{"compound": "Mn(CO3)2", "space_group": "P2_1/c", "method": "r2SCAN+U", "slope of E_g versus pressure [meV/GPa]": 36.9, "calculated bandgap volume deformation potential α_V [eV]": -1.47, "calculated slope of the minimum direct gap vs. ln(V/V_0) [eV]": -1.56, "d(log moment)/d(log volume)": 0.26, "bulk modulus (K) [GPa]": 39.9}
{"compound": "NiPTe", "space_group": "Pbcn", "method": "r2SCAN+rVV10", "formation energy from the elements [eV/atom]": -0.21}
{"compound": "Li2MnI4", "space_group": "I-42m", "method": "r2SCAN+U+rVV10", "asymptotic Curie temperature [K]": -3.4}
{"compound": "Zr6AlAs2", "space_group": "P-62m", "method": "r2SCAN", "volume per atom [Å3/atom]": 20.4}